[WC] LiBiO3 (lithium bismuthate) in No. 167: formation energy = -1.25 eV/atom
[r²SCAN0+D4] HgS (mercury sulfide) in No. 186: calculated widest gap near the Fermi level = 1.149 eV, calculated gap between filled and empty levels = 1.149 eV [measured: HgS (α (cinnabar, hexagonal), P3121): band gap = 2.0 eV]
[PBEsol] CuAlTe2 in R-3m, Pb substituting for Cu, 1 in 7: substitution energy = -0.04 eV
[HSE06@PBE] CuPt-ordered Ga2PAs in R3m, (11-20) surface, 3.9 Å film: electron affinity = 3.41 eV